DFT results

compound  space group  case  theory  remark  result
surface reaction Al(CH2CHCH2)Cl_ads → AlCl_ads + CH2CHCH2_ads at the Al/Rh-terminated (110) surface of RhAl  -  -  r²SCAN+rVV10//rev-vdW-DF2  the same calculation in rev-vdW-DF2 missed its lab check  activation barrier from the adsorbed reactant 0.17 eV
polar orthorhombic (space group No. 29) Hf0.5Zr0.5O2 with Al on 6.25% of cation sites, compensating V_O on 1.56% and uncompensated V_O on 3.12% of O sites  -  stress-free, one quasi-random Hf15Zr15Al2O61 cell  r²SCAN  not checked against measurements; uncertain, as one strain is very soft  Hill bulk modulus 189 GPa; Hill shear modulus 85 GPa
theta-Al2O3  C2/m  vacancy of Al, charge -1, spin 1, on the Al site with 4 O at a mean 1.77 Å, about C2h symmetry, nucleus: O with 2 Al at 1.89 Å, with the most spin, mean of 2 alike  HSE06  -  isotropic ¹⁷O hyperfine coupling a -24.7 MHz; axial ¹⁷O hyperfine coupling b (A∥ = a + 2b) -66.5 MHz; quadrupole coupling eQVzz/h of ¹⁷O -15.4 MHz; field-gradient asymmetry η 0.24; net spin on the atom (in its Voronoi cell) 0.898 electrons; net s spin on the atom (in its PAW sphere) 0.013 electrons
Ta_Si substitutional defect at the Σ11 (113) symmetric [1-10]-tilt grain boundary in fluorite CoSi2  -  substituting for Si 2.4 Å from the boundary plane, one solute atom per 0.94 nm²  r²SCAN  not checked against measurements  segregation energy from a substitutional site in bulk CoSi2 (negative if bound) -0.22 eV
Si-I  -  Ge interstitial defect, in the lowest form on its migration path  HSE06  a rival form or path lies close; the same calculation in r2SCAN missed its lab check  relaxation volume (charge 0) 15.3 Å³
monoclinic GaInO4Zn  P2/m, no. 10  complex of W incorporated on the In sublattice and the In vacancy, Ga and Zn ordered in rows, charge 0, on the In site with 6 O at 2.15 to 2.21 Å and the In site with 6 O at 2.17 to 2.23 Å, atom: W with 6 O at 1.83 to 2.17 Å, part of the defect  r²SCAN ΔSCF  such values missed their lab check, which had only other elements; less sure, as charge may have moved towards the hole  core-level W 4f binding-energy shift (relative to W on Ga's site at charge +3) -1.15 eV; final-state (screening) part of the W 4f shift (relative to W on Ga's site at charge +3) -0.06 eV
wurtzite Al0.75Sc0.25N doped with 4.17% In on the cation sites  -  stress-free, one quasi-random Al34Sc12In2N48 cell, single domain  r²SCAN  the same calculation in r2SCAN+rVV10 missed its lab check  piezoelectric constant d33 12.7 pm/V; piezoelectric constant d31 -4.9 pm/V; piezoelectric constant d15 -2.7 pm/V; piezoelectric constant d33,f of a clamped film (along c) 8.00 pm/V
β-Si3N4(0001) with 6.0 NH2/nm² and 6.0 NH/nm²  -  band of the free N-H stretch of weakly hydrogen-bonded NH2 bonded to Si (one mode per cell) at the reacting site after the step N-HfCl3* + NH3 → N-HfCl2(NH2)* + HCl (earlier: HfCl4 binds at N-H and loses Cl as HCl), 1.5 nm² cell  r²SCAN+rVV10  such values missed their lab check in r2SCAN+rVV10; the product may have lower forms; rough for a hydrogen-bonded group  anharmonic wavenumber (Morse estimate) 3391 cm-1
gaseous SiMe2(OEt)2  -  name: diethoxydimethylsilane  binary-encounter-Bethe (BEB) theory on Hartree-Fock orbitals with an ωB97M-V threshold  not checked against measurements  electron-impact ionization rate coefficient (Maxwellian electrons, kT = 2 eV) 2.6e-16 m³/s; electron-impact ionization rate coefficient (Maxwellian electrons, kT = 3 eV) 2.7e-15 m³/s; electron-impact ionization rate coefficient (Maxwellian electrons, kT = 5 eV) 2.1e-14 m³/s; electron-impact ionization rate coefficient (Maxwellian electrons, kT = 10 eV) 1.3e-13 m³/s
wurtzite AlN  -  As incorporated on the Al sublattice, charge -3, spin 1/2, about C1 symmetry, nucleus: Al with 4 N at 1.81 to 1.90 Å, 3.22 Å from the atom with the most spin  HSE06  this charge is never the stable one  quadrupole coupling eQVzz/h of ²⁷Al -4.97 MHz; field-gradient asymmetry η 0.54; net spin on the atom (in its Voronoi cell) 0.007 electrons; net s spin on the atom (in its PAW sphere) 0.003 electrons; net p spin on the atom (in its PAW sphere) 0.004 electrons; net d spin on the atom (in its PAW sphere) 0.002 electrons
clean (0001) surface of ruthenium  -  surface Ru atom (bonded to 9 Ru, and to 2 C of the adsorbate; 0.2 Å above the adsorbate-free surface's top heavy atom) beside the adsorbed product of the step Ru(dmbd)(CO)3 → Ru(dmbd)(CO)2* + CO* (dmbd = 2,3-dimethylbutadiene), coverage 0.99 per nm²  r²SCAN ΔSCF on r²SCAN+rVV10 geometries  its lab check passed, but had no case like this; the product may have lower forms  core-level Ru 3d5/2 binding energy (from the Fermi level, calibrated to one measured line) 279.74 eV; core-level Ru 3d5/2 binding-energy shift (relative to the substrate's own line) -0.26 eV; initial-state part of the Ru 3d5/2 shift (relative to the substrate's own line) -0.32 eV; final-state (screening) part of the Ru 3d5/2 shift (relative to the substrate's own line) 0.06 eV
interstitial B at the coincidence interface of RuAl(110) with Ta-terminated WC-type TaN(0001)  -  one solute atom per 1.51 nm², matched at 6:10 surface cells, rotated by 24.7°, TaN strained by 1.6% and -0.5%  r²SCAN  this method missed its lab check; an idealized interface, with no sites tried inside the TaN; its electronic state is unsure; the host has moments that may be an artifact; the conductor would break within itself first  Rice-Wang change in the work of separation per solute atom (negative if embrittling) (solute on the TaN fracture surface) -0.25 eV; change in the work of separation per area (solute on the TaN fracture surface) -0.03 J/m²
OH neutral loss (GeO(OH)2⁻ → GeO(OH)⁻, gas phase)  -  -  ωB97M-V//ωB97X-D3(BJ)  not checked against measurements  dissociation energy at 0 K 2.32 eV
bare Si0.5Ge0.5(100) slab whose surface dimers are buckled with p(2×2) periodicity  -  B2H6 adsorbed, 1.22 nm² cell  optB88-vdW//r²SCAN+rVV10  not checked against measurements; one random arrangement of the alloy  molecular adsorption energy (negative if bound) -0.41 eV
isolated system of one neutral nickel atom and one neutral rhodium atom  -  lowest electronic state found, relative to the separate atoms  scalar-relativistic MP2  not checked against measurements  interaction energy (0.7 Å apart) 558.5 eV; interaction energy (0.8 Å apart) 319.3 eV; interaction energy (0.9 Å apart) 189.9 eV; interaction energy (1 Å apart) 114.6 eV; interaction energy (1.1 Å apart) 68.88 eV; interaction energy (1.2 Å apart) 40.82 eV
MnCp2 adsorbed on α-cristobalite SiO2(101) with 4.9 single silanols per nm²  -  coverage 0.61 per nm², intact  r²SCAN+rVV10  -  net Bader charge on the adsorbate 0.06 e; vacuum level shift on adsorption -0.07 eV; magnitude of the adsorbate's Hirshfeld spin moment 4.92 μB
splitting of surface-bound CH3OH into surface-bound CH2OH and H on the molybdenum (110) surface already carrying 2.3 cyclopentadienyl ligands per square nanometer  -  1.75 nm² cell  rev-vdW-DF2  this method missed its lab check on clean surfaces' barriers  activation barrier from the adsorbed reactant 0.74 eV; reverse activation barrier from the separately adsorbed products 1.24 eV
the reaction CH2CC(O)CCHCHC* → CHCC(O)CCHCHC* + H* on Ir(111)  -  -  harmonic transition-state theory on rev-vdW-DF2  this method missed its lab check on barriers  log10 of the forward rate constant in s⁻¹ (200 °C) 9.1; log10 of the forward rate constant in s⁻¹ (300 °C) 9.8; log10 of the forward rate constant in s⁻¹ (400 °C) 10.3; log10 of the backward rate constant in s⁻¹ (300 °C, per site at unit coverages) 7.2
solution-phase reaction Si(OH)3(CH3) + H3PO4 → CH4 + Si(OH)3(OP(O)(OH)2) with water as the solvent  -  undissociated molecules at 1 mol/L in pure water, no explicit solvent  DLPNO-CCSD(T)/CBS//B3LYP-D4 plus ωB97M-V/SMD solvation  checked against only a few measurements  Gibbs energy of reaction at 25 °C -94.4 kJ/mol
the gas-phase ligand exchange RhCl3 + Al(CH3)3 → Rh(CH3)Cl2 + Al(CH3)2Cl  -  -  PBE0-D3(BJ)//ωB97X-D3(BJ)  not checked against measurements; a ground state's spin is unsure  reaction enthalpy at 298 K -168.7 kJ/mol
cubic InSb  F-43m, no. 216  coherent (111) twin boundary, a rotation twin, under 2% tensile biaxial strain in the plane, repeated every 34 Å  HSE06 on r²SCAN geometries  not checked against measurements; the cell has little or no gap  theoretical band gap narrowing 0.119 eV; valence band edge relative to the perfect crystal's 0.110 eV; conduction band edge relative to the perfect crystal's -0.009 eV; theoretical band gap without the fault 0.188 eV
C  Fd-3m  S on C's site at the intrinsic stacking fault on (111), charge 0, relative to its site in the bulk  PBEsol on rescaled r²SCAN geometries (VASP)  not checked against measurements; a lower structure may be missing  site energy (0.3 Å from the fault's middle, in hexagonal stacking) -0.473 eV; site energy (1.8 Å from the fault's middle, in hexagonal stacking) -0.348 eV
AlCl3 adsorbate on a clean TaC(100) substrate  -  coverage 0.78 per nm², intact  vdW-DF2  the same calculation in r2SCAN+rVV10 missed its lab check  adsorption energy (against half a free Al2Cl6 molecule) -1.51 eV
hydrogen interstitial defect in a-In-Zn-O, In/Zn = 5/1  -  -  HSE06 + transition-state theory with r²SCAN prefactors  a learned potential made the glass; the activation energy is too high, to judge by measurements  standard deviation over samples of the activation energy of the defect's diffusivity (charge +1, 100 to 400 °C) 0.13 eV
isolated system of one neutral fluorine atom and one neutral cesium atom  -  lowest electronic state found, relative to the separate atoms  scalar-relativistic ωB97M-V  not checked against measurements  interaction energy (0.5 Å apart) 959.3 eV; interaction energy (0.6 Å apart) 553.3 eV; interaction energy (0.7 Å apart) 341.5 eV; interaction energy (0.8 Å apart) 212.7 eV; interaction energy (0.9 Å apart) 129.2 eV; interaction energy (1 Å apart) 77.33 eV
CH3OH(a) → CH2OH(a) + H(a) on the Co(0001) facet  -  -  harmonic transition-state theory on rev-vdW-DF2  this method missed its lab check on barriers  log10 of the forward rate constant in s⁻¹ (200 °C) 4.4; log10 of the forward rate constant in s⁻¹ (300 °C) 5.7; log10 of the forward rate constant in s⁻¹ (400 °C) 6.7; log10 of the backward rate constant in s⁻¹ (300 °C, per site at unit coverages) 5.9; log10 of the reaction probability per collision from the gas (300 °C) -5.6
hydroxylated (010) face of beta-Ga2O3, originally bearing 5.8 terminal and 5.8 bridging OH per square nanometer, of which 11.6 per square nanometer are replaced by fluorine  -  reaction OH(surface) + HF(g) → F(surface) + H2O(g), 1.37 nm² cell  r²SCAN+rVV10  not checked against measurements; a rebuilt layer, which a real surface needn't reach  mean reaction energy (from zero up to this coverage) -0.14 eV; mean reaction energy (from 8.7 per nm² up to this coverage) 0.26 eV
aqueous equilibrium [B(OH)4]⁻ + H3PO4 ⇌ [B(HPO4)(OH)2]⁻ + 2 H2O  -  ligand, in any protonation state: phosphate  ωB97M-V/SMD//B3LYP-D4 with 12 explicit outer waters  not checked against measurements, and ωB97M-V/SMD's mean absolute error on binding constants is 1.8 log units  log10 of the equilibrium constant at 25 °C 5.6; standard Gibbs energy of reaction at 25 °C -31.7 kJ/mol
amorphous indium gallium zinc oxide with an atomic ratio of In:Ga:Zn = 5:1:6  -  O atom (bonded to 3 In at 2.03 to 2.23 Å), defect-free, quenched sample 2  r²SCAN  such values missed their lab check; a learned potential made the glass  quadrupole coupling C_Q of ¹⁷O 5.39 MHz; field-gradient asymmetry η 0.45
Si dangling bond (backed by two O and one Si) with P in place of the Si near the interface of SiO2 on Si(110)  -  1.4 Å into the amorphous SiO2 from interface 1  HSE06  one site in one model  net spin moment (charge state +1) 1 μB; length of the P atom's shortest bond, to O (charge state +1) 1.553 Å; intrinsic atomic orbital (IAO) charge of the P atom (charge state +1) 1.22 e; largest Hirshfeld spin of one atom, on P (charge state +1) 0.49 μB
cubic RuAl  Pm-3m  random substitution of ruthenium by chlorine, 2.8 per 100 lattice sites, or 6% of the Ru sites  LDA on PBEsol geometries  -  density of states at the Fermi level 0.72 states/(eV atom)
isolated system of one neutral lithium atom and one neutral carbon atom  -  lowest electronic state found, spin-unrestricted  scalar-relativistic r²SCAN  -  net number of unpaired spins (1.2 Å apart) 3; net number of unpaired spins (1.3 Å apart) 3; net number of unpaired spins (1.4 Å apart) 3; net number of unpaired spins (1.5 Å apart) 3